First-principles data

## Zr2CCl2 (space group P-3m1)
DFT-PBEsol results
phonon-limited electrical resistivity at 300 K in the lowest-resistivity direction: 36.15 μΩ·cm
ratio of the largest to the smallest principal resistivity: 340.02
Ziman resistivity ρe-ph at T = 77 K: 5.46 μΩ·cm
relative temperature coefficient of the electron-phonon resistivity, d(ln ρ)/dT, at 300 K: 0.41 % per K
Drude relaxation time at 300 K: 10.6 fs
unscreened plasma energy ħω_p calculated with the PBEsol functional: 2.92 eV

## Ca2NTl (space group Cmcm, #63)
DFT-PBEsol results
phonon-limited electrical resistivity at 300 K in the lowest-resistivity direction: 46.81 μΩ·cm
ratio of the largest to the smallest principal resistivity: 47.90
Ziman resistivity ρe-ph at T = 77 K: 19.34 μΩ·cm
relative temperature coefficient of the electron-phonon resistivity, d(ln ρ)/dT, at 300 K: 0.343 % per K
Drude relaxation time at 300 K: 5.7 fs
unscreened plasma energy ħω_p calculated with the PBEsol functional: 3.19 eV

## H3Li3Pd (space group P4/nmm, #129)
DFT-r2SCAN results
phonon-limited electrical resistivity at 300 K in the lowest-resistivity direction: 10.10 μΩ·cm

## Cu2Ge2La (space group I4/mmm, #139)
DFT-PBEsol results
phonon-limited electrical resistivity at 300 K in the lowest-resistivity direction: 11.89 μΩ·cm
ratio of the largest to the smallest principal resistivity: 1.28
ρ(300 K) for 8 nm × 8 nm wire: 24.8 μΩ·cm